compound  symmetry  case  theory  remark  result
diamond cubic Si  #227  Al_Si-Al_Si complex, total spin moment of 0 μB in the 0 charge state and 1 μB in the -1 charge state  HSE06  -  mass-weighted displacement ΔQ between the charge states (0/-1) 1.63 amu^½ Å; largest displacement of an atom between the charge states (0/-1) 0.18 Å
anatase (TiO2)  -  vanadium incorporated on the Ti sublattice, total spin moment of 1 μB in the +2 charge state and 0 μB in the +1 charge state  HSE06  the same atoms are lower as another defect  mass-weighted displacement ΔQ between the charge states (+2/+1) 2.44 amu^½ Å; largest displacement of an atom between the charge states (+2/+1) 0.20 Å
beta-Si3N4  -  C_Si-C_Si complex, total magnetization (μB): 1 for q = -1, 0 for q = -2, metastable minimum for q = -2  HSE06  one charge is never the lowest (negative U)  mass-weighted displacement ΔQ between the charge states (-1/-2) 1.47 amu^½ Å; largest displacement of an atom between the charge states (-1/-2) 0.25 Å
rutile SnO2  -  V_O center, total spin moment of 1 μB in the +1 charge state and 0 μB in the 0 charge state  DD-r2SCAN  -  mass-weighted displacement ΔQ between the charge states (+1/0) 3.43 amu^½ Å; largest displacement of an atom between the charge states (+1/0) 0.16 Å